* monoclinic HfO2, vacancy-assisted diffusion of substitutional W on Hf sites, -2 charge state: hybrid DFT (HSE06) (remark: The r2SCAN search in the smaller supercell gave a path whose top lies 0.2 eV above this path's highest saddle in that same cell) energy barrier for migration along [0 0 1] 3.37 eV, maximum E_saddle among steps that move the dopant 3.37 eV
* In3AlO6 [R-3], F at the O position, Wyckoff site 18f, x = 0.02, y = 0.2, z = 0.4: hybrid DFT (HSE06) (remark: further charges may be stable) donor level (+1/0) above Ev 3.31 eV, donor level (+1/0) below Ec 0.03 eV
* BaNi2(PO4)2 [R-3], neutral missing Ba atom, barium-rich environment: r2SCAN+U energy of formation 11.83 eV
* ZnSe, missing Zn atom adjacent to Cl at the Se position: hybrid DFT (HSE06) pair binding energy (Fermi energy at mid-gap, energy cost of separating the pair) 1.32 eV, pair binding energy (Fermi energy at the conduction band edge, energy cost of separating the pair) 1.32 eV, pair binding energy (neutral defects, energy cost of separating the pair) 2.81 eV
* HfS2 [R-3m], missing S atom, 6c site (0, 0, 0.21): DD-RSH-CAM double donor level (+2/+1) above Ev 1.56 eV, double donor level (+2/+1) below Ec 0.50 eV
* SrV2O6 [C2/m], W on V's site: r2SCAN with HSE06 band edges (remark: further charges may be stable; The perfect crystal gains by a distortion that a defect or a carrier set off in another calculation, so it is probably unstable at 0 K, and these numbers are for the undistorted form) 300 K emission peak width (FWHM) for capture of a VBM hole by the 0 charge state 0.59 eV
* Bi3AsTe6 [R3m], neutral missing As atom, arsenic-rich environment: r2SCAN+rVV10 energy of formation 1.12 eV
* BaPdWO6 [P312], (11-22) facet, top layer O, then 2 O, from the bulk band edges: hybrid DFT (HSE06) ionization energy 7.39 eV
* hexagonal perovskite Ba5Ta4O15, H at an interstitial site, at the chemical potential limit most favorable to the defect: r2SCAN with HSE06 band edges E_form (EF at midgap) -0.05 eV
* CsCl-type SnTe, (111) facet, top layer half a plane of Te, then Sn: r2SCAN+rVV10 perpendicular relaxation of the outermost tellurium atoms away from the slab's central plane 1.06 Å
* Ge2TeSe [Pm], F on Se's site: r2SCAN+rVV10 with HSE06 band edges acceptor level (0/-1) above Ev 0.00 eV, acceptor level (0/-1) below Ec 0.20 eV
* Sr2ZnSbP [P21/m], missing P atom: r2SCAN+rVV10 with HSE06 band edges (remark: further charges may be stable) donor level (+1/0) above Ev 0.96 eV, donor level (+1/0) below Ec 0.03 eV